First-principles data

Within DFT (r2SCAN), a Si dangling bond (backed by two Ge and one Si) with added Br near the interface of HfO2/SiO2 on Si0.75Ge0.25(001) strained to Si (0.6 Å into the Si0.75Ge0.25 from interface 4, the lower (001) face of Si0.75Ge0.25 against SiO2) (remark: one site in one model; the site was built around H, so may be tight; a lower structure may be missing; not checked against measurements) is found to have a reaction energy ΔE of passivation by atom exchange with Br<sub>2</sub> molecules, for a Fermi level in the middle of the Si<sub>0.75</sub>Ge<sub>0.25</sub> band gap (ΔE < 0 if exothermic) of -1.27 eV and a passivation reaction energy (negative if exothermic) from HBr, releasing 1/2 H2 (Fermi level at mid-gap of Si0.75Ge0.25) of -0.74 eV.